Calculated properties

At the G0W0@ωB97X-D3(BJ)//ωB97X-D3(BJ) level, gaseous SiMeI3 (name: triiodo(methyl)silane) shows a binding energy of occupied level 7 (counted from the highest, with levels of like energy grouped) of 15.1 eV and a binding energy of occupied level 8 (counted from the highest, with levels of like energy grouped) of 16.2 eV.
At the G0W0@ωB97X-D3(BJ)//ωB97X-D3(BJ) level, gaseous MoF3Cl3 (name: trichlorotrifluoromolybdenum) (remark: not checked against measurements) shows a binding energy of occupied level 7 (counted from the highest, with levels of like energy grouped) of 15.0 eV, a binding energy of occupied level 8 (counted from the highest, with levels of like energy grouped) of 15.5 eV, a binding energy of occupied level 9 (counted from the highest, with levels of like energy grouped) of 15.8 eV, a binding energy of occupied level 10 (counted from the highest, with levels of like energy grouped) of 15.8 eV, a binding energy of occupied level 11 (counted from the highest, with levels of like energy grouped) of 16.4 eV and a binding energy of occupied level 12 (counted from the highest, with levels of like energy grouped) of 17.2 eV.
At the G0W0@ωB97X-D3(BJ)//ωB97X-D3(BJ) level, gaseous ScMe3 (name: trimethylscandium) (remark: not checked against measurements) shows a binding energy of occupied level 7 (counted from the highest, with levels of like energy grouped) of 39.3 eV.
At the G0W0@ωB97X-D3(BJ)//ωB97X-D3(BJ) level, gaseous Mo(C2H4)(CO)3 (name: tricarbonyl(ethylene)molybdenum) (remark: not checked against measurements) shows a binding energy of occupied level 7 (counted from the highest, with levels of like energy grouped) of 14.0 eV, a binding energy of occupied level 8 (counted from the highest, with levels of like energy grouped) of 14.5 eV, a binding energy of occupied level 9 (counted from the highest, with levels of like energy grouped) of 14.8 eV, a binding energy of occupied level 10 (counted from the highest, with levels of like energy grouped) of 15.0 eV, a binding energy of occupied level 11 (counted from the highest, with levels of like energy grouped) of 15.3 eV and a binding energy of occupied level 12 (counted from the highest, with levels of like energy grouped) of 15.4 eV.
According to G0W0@ωB97X-D3(BJ)//ωB97X-D3(BJ), gaseous MoO(OH) (name: hydroxooxomolybdenum) (remark: not checked against measurements) has a binding energy of occupied level 7 (counted from the highest, with levels of like energy grouped) of 13.2 eV, a binding energy of occupied level 8 (counted from the highest, with levels of like energy grouped) of 13.5 eV, a binding energy of occupied level 9 (counted from the highest, with levels of like energy grouped) of 17.5 eV, a binding energy of occupied level 10 (counted from the highest, with levels of like energy grouped) of 27.6 eV and a binding energy of occupied level 11 (counted from the highest, with levels of like energy grouped) of 30.6 eV.
At the G0W0@ωB97X-D3(BJ)//ωB97X-D3(BJ) level, gaseous Ni(CO)(PF3) (name: carbonyl(trifluorophosphine)nickel) (remark: not checked against measurements) shows a binding energy of occupied level 7 (counted from the highest, with levels of like energy grouped) of 15.6 eV, a binding energy of occupied level 8 (counted from the highest, with levels of like energy grouped) of 15.8 eV, a binding energy of occupied level 9 (counted from the highest, with levels of like energy grouped) of 16.1 eV, a binding energy of occupied level 10 (counted from the highest, with levels of like energy grouped) of 16.2 eV, a binding energy of occupied level 11 (counted from the highest, with levels of like energy grouped) of 17.4 eV and a binding energy of occupied level 12 (counted from the highest, with levels of like energy grouped) of 18.6 eV.
According to G0W0@ωB97X-D3(BJ)//ωB97X-D3(BJ), gaseous BH2(NHMe) (name: (methylamino)borane) has a binding energy of occupied level 7 (counted from the highest, with levels of like energy grouped) of 18.3 eV.
At the G0W0@ωB97X-D3(BJ)//ωB97X-D3(BJ) level, gaseous IrS2 (name: iridium disulfide) (remark: not checked against measurements; spin-contaminated) shows a binding energy of occupied level 7 (counted from the highest, with levels of like energy grouped) of 10.7 eV, a binding energy of occupied level 8 (counted from the highest, with levels of like energy grouped) of 11.2 eV, a binding energy of occupied level 9 (counted from the highest, with levels of like energy grouped) of 11.6 eV, a binding energy of occupied level 10 (counted from the highest, with levels of like energy grouped) of 12.4 eV, a binding energy of occupied level 11 (counted from the highest, with levels of like energy grouped) of 12.4 eV and a binding energy of occupied level 12 (counted from the highest, with levels of like energy grouped) of 13.2 eV.
According to G0W0@ωB97X-D3(BJ)//ωB97X-D3(BJ), gaseous CuMe2 (name: dimethylcopper) (remark: not checked against measurements) has a binding energy of occupied level 7 (counted from the highest, with levels of like energy grouped) of 11.1 eV, a binding energy of occupied level 8 (counted from the highest, with levels of like energy grouped) of 11.3 eV, a binding energy of occupied level 9 (counted from the highest, with levels of like energy grouped) of 12.1 eV, a binding energy of occupied level 10 (counted from the highest, with levels of like energy grouped) of 12.1 eV, a binding energy of occupied level 11 (counted from the highest, with levels of like energy grouped) of 13.7 eV and a binding energy of occupied level 12 (counted from the highest, with levels of like energy grouped) of 13.7 eV.
At the G0W0@ωB97X-D3(BJ)//ωB97X-D3(BJ) level, gaseous AlMe(SiH3) (name: methyl(silyl)aluminium) (remark: not checked against measurements) shows a binding energy of occupied level 7 (counted from the highest, with levels of like energy grouped) of 14.1 eV, a binding energy of occupied level 8 (counted from the highest, with levels of like energy grouped) of 17.6 eV and a binding energy of occupied level 9 (counted from the highest, with levels of like energy grouped) of 22.1 eV.
At the G0W0@ωB97X-D3(BJ)//ωB97X-D3(BJ) level, gaseous PtMe(cod) (name: (1,5-cyclooctadiene)(methyl)platinum) (remark: not checked against measurements) shows a binding energy of occupied level 7 (counted from the highest, with levels of like energy grouped) of 9.1 eV, a binding energy of occupied level 8 (counted from the highest, with levels of like energy grouped) of 10.5 eV, a binding energy of occupied level 9 (counted from the highest, with levels of like energy grouped) of 11.1 eV, a binding energy of occupied level 10 (counted from the highest, with levels of like energy grouped) of 11.3 eV, a binding energy of occupied level 11 (counted from the highest, with levels of like energy grouped) of 11.8 eV and a binding energy of occupied level 12 (counted from the highest, with levels of like energy grouped) of 12.7 eV.
According to G0W0@ωB97X-D3(BJ)//ωB97X-D3(BJ), gaseous AuCl(CNMe) (name: chloro(methyl isocyanide)gold) (remark: not checked against measurements) has a binding energy of occupied level 7 (counted from the highest, with levels of like energy grouped) of 16.9 eV, a binding energy of occupied level 8 (counted from the highest, with levels of like energy grouped) of 17.6 eV, a binding energy of occupied level 9 (counted from the highest, with levels of like energy grouped) of 19.8 eV, a binding energy of occupied level 10 (counted from the highest, with levels of like energy grouped) of 23.1 eV, a binding energy of occupied level 11 (counted from the highest, with levels of like energy grouped) of 26.2 eV and a binding energy of occupied level 12 (counted from the highest, with levels of like energy grouped) of 31.4 eV.